Simulation summary

We ran LAK on Al₂CoRu (space group P4/mmm) and found that its calculated VBM–CBM gap is 0.00 eV.
When fluorite-type CoSi₂ (space group Fm3̄m) (+0.5% (001) biaxial strain) is calculated with DFT (LDA), the calculated VBM–CBM gap is 0.00 eV.